Computed values

## Ti-W compound TiW (space group Cmmm)
DFT (LDA) results
lowest Γ-point phonon frequency excluding acoustic modes (imaginary reported as negative): 160.3 cm⁻¹